Computed values

[GGA-PBEsol] wurtzite AlN with La on 33.3% of the cation sites, (0001) film at -2% biaxial strain, one quasi-random Al32La16N48 cell (remark: not checked against measurements): piezoelectrically stiffened longitudinal sound velocity along the c axis = 6.98 km/s